[a mean-field microkinetic model on RPBE//rev-vdW-DF2 (worse than guessing on published processes)] three-reactant thermal ALD of ruthenium on the Ru(0001) facet, with a RuOF4 dose, then a HI dose, then a H2 dose, doses: 10 Pa for 2 s then 100 Pa for 10 s then 100 Pa for 10 s, with 5 s purges (remark: this model missed its lab check; depends on steps whose barriers are unknown; no growth of Ru; that may be false, as this functional puts deposition too far uphill): net GPC (Ru, 100 °C) = 0.00 atoms/nm², net GPC (Ru, 200 °C) = 0.00 atoms/nm², net GPC (Ru, 300 °C) = 0.040 atoms/nm²